[r2SCAN+rVV10] amorphous HfO2 with 6.7 OH per nm², ZrCl4 adsorbed on a full inhibitor layer of aniline (bound by aniline + OH* → C6H6N* + H2O; 4.2 per nm²), less one molecule per cell,, 1.19 nm² cell (remark: not checked against measurements; includes a rearrangement of the surface; one patch of a glass that a learned potential made): molecular adsorption energy (negative if bound) = -1.70 eV